First-principles data

wurtzite AlN, vacant Al site complexed with a Hf-on-Al substitution, charge +1, spin 3/2, about Cs symmetry, nucleus: Al with 4 N at 1.85 to 1.89 Å, 3.82 Å from the atom with the most spin, mean of 2 alike by r²SCAN on HSE06 geometries (remark: the ground state is unsure) → ²⁷Al C_Q -5.63 MHz, net unpaired spin inside the atomic Voronoi polyhedron -0.002 electrons
α-Al2O3, native O interstitial complexed with a Ge-on-Al substitution, charge 0, spin 1/2, about C1 symmetry, nucleus: Al with 6 O at 1.82 to 2.13 Å, 1.85 Å from the atom with the most spin by PBEsol on HSE06 geometries (remark: this charge is never the stable one) → ²⁷Al C_Q -8.87 MHz, net unpaired spin inside the atomic Voronoi polyhedron -0.004 electrons